Calculated properties

NbP (space group I41md) was studied in LDA, where its cell length a equals 3.300 Å and its cell parameter along the c axis equals 11.22 Å. Experimentally, NbP (I41md) has a = 3.34, c = 11.408 Å (β).